Simulation summary

crystal & symmetry & case & method & calculated bandgap [eV] & observed \\
\hline
Al$_2$O$_3$ (001) surface & P2$_1$/c & 10.1 Å thin film & HSE06 hybrid DFT & 4.23 & bulk Al2O3 (phase not stated): band gap 8.7 eV \\